Simulation summary

freestanding (112)-oriented tetragonal HfO2 (P42/nmc) thin film with a thickness of 8 cation layers, indexed on a 3.6 × 3.6 × 5.2 Å cell, at -3% biaxial strain, bare; r²SCAN on r²SCAN+rVV10 geometries (remark: not checked against measurements); energy of the equally strained crystal that it was cut from relative to the bulk monoclinic (P21/c) phase without strain 219.3 meV per cation
freestanding (100)-oriented tetragonal ZrO2 (P42/nmc) thin film with a thickness of 8 cation layers, indexed on a 3.6 × 3.6 × 5.2 Å cell, at +1.5% biaxial strain, bare; PBEsol on r²SCAN+rVV10 geometries (remark: not checked against measurements); energy of the equally strained crystal that it was cut from relative to the bulk monoclinic (P21/c) phase without strain 98.0 meV per cation
substrate-free Hf0.5Zr0.5O2 film with a thickness of 5 cation layers, cut parallel to the (111) plane of the polar Pca21 crystal, polar axis c, Hf and Zr in alternate planes, at -3% biaxial strain, bare, faces named by its polarization as cut; LDA on r²SCAN+rVV10 geometries (remark: not checked against measurements); energy of the equally strained crystal that it was cut from relative to the bulk monoclinic (P21/c) phase without strain 77.6 meV per cation